Simulation summary

EuOHBr [C2/m]; r²SCAN; electrons per atom (filled shells, Eu 5d) 0.9; band centre from the valence band top (filled shells, Eu 5d) -5.79 eV; electrons per atom (filled shells, Eu 4f) 7.0; band centre from the valence band top (filled shells, Eu 4f) -0.14 eV; electrons per atom (filled shells, O 2p) 4.9; band centre from the valence band top (filled shells, O 2p) -6.30 eV
Bi2Zn2Ba [Pnma]; r2SCAN+rVV10; electrons per atom (filled shells, Bi 6p) 4.6; band centre from the Fermi level (filled shells, Bi 6p) -2.64 eV
Ag2Te2Se [P-1]; r2SCAN+rVV10; electrons per atom (filled shells, Se 4p) 4.3; band centre from the Fermi level (filled shells, Se 4p) -3.60 eV
Ir2AuGa2 [P4/mbm]; r²SCAN; electrons per atom (filled shells, Ir 5d) 8.1; band centre from the Fermi level (filled shells, Ir 5d) -2.72 eV; electrons per atom (filled shells, Au 5d) 9.6; band centre from the Fermi level (filled shells, Au 5d) -4.20 eV; electrons per atom (filled shells, Ga 4s) 1.1; band centre from the Fermi level (filled shells, Ga 4s) -7.36 eV